DFT results

| Crystal | Space group | Functional | Electron-phonon coupling λ |
|---|---|---|---|
| titanium tantalum germanide (Ti2TaGe) | P4/mmm | linear response in PBEsol | 0.47 |
| scandium aluminum oxide (Sc3AlO) | Pm-3m | linear response in r2SCAN | 0.41 |
| Li-Cu-Be compound Li2Cu3Be | R-3m | linear response in PBEsol | 0.30 |
| titanium copper phosphide (TiCu2P) | Cmcm | linear response in r2SCAN | 0.46 |
| P3SSn4 | Pm-3m | linear response in PBEsol | 0.65 |
| HfTaMo | Imma | linear response in PBEsol | 0.43 |
| Ti2MoAl | Fm-3m | linear response in PBEsol | 0.42 |
| CuAuBe2 | Fm-3m | linear response in PBEsol | 0.48 |
| bismuth palladium sulfide (BiPdS) | P213 | linear response in PBEsol | 0.41 |
| Rb-Ag-Pb compound RbAgPb3 | I4mm | linear response in PBEsol | 0.62 |
| Ba2Al2GeSi | P-6m2 | linear response in PBEsol | 1.27 |
| lanthanum yttrium carbide (La3Y2C) | P63/mmc | linear response in PBEsol | 0.85 |
| La-Rh-Zn compound La2Rh3Zn | R-3m | linear response in PBEsol | 0.54 |
| LiNb2N3 | Immm | linear response in PBEsol | 1.26 |
| Ca-Zn compound CaZn5 | P6/mmm | linear response in PBEsol | 0.42 |
| Sr7Mg | P4/mmm | linear response in PBEsol | 0.26 |
| tantalum niobium gallium boride (Ta2NbGaB4) | P3m1 | linear response in PBEsol | 0.39 |
| Th-Pb compound Th2Pb | I4/mcm | linear response in PBEsol | 0.35 |
| D019 YAl3 | P63/mmc | linear response in r2SCAN | 0.27 |
| Ti4NbN5 | I4/m | linear response in r2SCAN | 0.88 |
| Ba-Pd-Hg compound BaPdHg | P-6m2 | linear response in PBEsol | 0.36 |
| copper titanium sulfide (CuTiS2) | R3m | linear response in PBEsol | 0.63 |
| B2CLaPt2 | I4/mmm | linear response in PBEsol | 0.69 |
| potassium yttrium platinum arsenide (KYPt2As2) | P63/mmc | linear response in PBEsol | 1.03 |